Calculated properties

At the r²SCAN+rVV10 level, Mg4TeSe3(210) surface (space group Pmn21) shows a surface energy of 0.54 J/m².

At the r2SCAN meta-GGA level, the (211) surface of CsCl-type IrGa (space group Pm-3m) shows a surface energy of 1.37 J/m².

At the r2SCAN meta-GGA level, the (114) surface plane of trinickel silicide (Ni3Si) (space group I4/mmm) (no spin) shows a surface energy of 2.23 J/m².

According to r2SCAN meta-GGA, the (110) surface of BaIn (space group Cmcm) has a surface energy of 0.56 J/m².

According to r²SCAN+rVV10, the (110) surface of Mg2CdSeS2 (space group Cmc21) has a surface energy of 0.60 J/m².

At the r2SCAN meta-GGA level, La2N(10-14) surface (space group R-3m) shows a surface energy of 0.68 J/m².

According to r2SCAN meta-GGA, Ni3Pd(213) surface (space group I4/mmm) has a surface energy of 2.06 J/m².

At the r²SCAN+rVV10 level, the (112) surface of Cu2ZnSiTe2S2 (space group Fmm2) shows a surface energy of 0.52 J/m².

At the r2SCAN meta-GGA level, the (01-11) surface of Fe2Co3Ga (space group P-3m1) shows a surface energy of 2.61 J/m².

At the r2SCAN meta-GGA level, Ti2VO4(211) surface (space group Fdd2) shows a surface energy of 1.55 J/m².

At the GGA-PBEsol level, CoNi7Si8(1-10) surface (space group P-1) (no spin) shows a surface energy of 2.07 J/m².

At the r²SCAN+rVV10 level, IrBi2(010) surface (space group P21/c) shows a surface energy of 1.09 J/m².

At the r2SCAN meta-GGA level, Ca2Ag12Ga5(10-11) surface (space group R-3m) shows a surface energy of 0.89 J/m².

At the r²SCAN+rVV10 level, NiIrSb6(010) surface (space group C2/m) (no spin) shows a surface energy of 0.85 J/m².

According to r²SCAN+rVV10, Na2MgBr2Cl2(121) surface (space group Pbam) has a surface energy of 0.32 J/m².

According to r2SCAN meta-GGA, Ba3Ga4O9(010) surface (space group P-1) has a surface energy of 0.92 J/m².

At the r2SCAN meta-GGA level, LaMgPd(21-30) surface (space group P-62m) shows a surface energy of 1.00 J/m².

According to r2SCAN meta-GGA, La3BiO2(001) surface (space group I4/mmm) has a surface energy of 0.69 J/m².

According to r2SCAN meta-GGA, SrZr5O11(10-2) surface (space group P21/c) has a surface energy of 0.95 J/m².

According to r²SCAN+rVV10, ZrTiAs(114) surface (space group I4/mmm) has a surface energy of 2.14 J/m².

According to r2SCAN meta-GGA, the (10-14) surface of Sr3Ga4O9 (space group R32) (remark: perhaps lowered by a distortion) has a surface energy of 0.78 J/m².

According to r2SCAN meta-GGA, τ-Ni23B6(111) surface has a surface energy of 2.28 J/m².

According to r2SCAN meta-GGA, Ta2PtBe2(100) surface (space group P4/mbm) has a surface energy of 3.27 J/m².

At the r2SCAN meta-GGA level, CaMg11Al(011) surface (space group C2/m) shows a surface energy of 0.79 J/m².